Calculated properties

We ran GGA-PBEsol on the (100) facet of orthorhombic BiSnAu₂ (Pmmn) (d_slab = 8.8 Å) and found that its work function φ is 4.39 eV. We ran HSE06 hybrid DFT on the (100) facet of tetragonal In₅Pt (I4/mcm) (d_slab = 10.5 Å) and found that its work function φ is 4.01 eV. When the (110) facet of cubic In₂RhIr (Fm3̄m) (d_slab = 6.8 Å) is calculated with r2SCAN meta-GGA, the work function φ is 4.74 eV. When the neutral Ga vacancy (V_Ga) (next to 1 In and 3 Te) in a sheet of GaIn₂TeSe₂ (calculated in a cell of 36 atoms) is calculated with r2SCAN meta-GGA (remark: doubtful), the work function φ is 5.60 eV.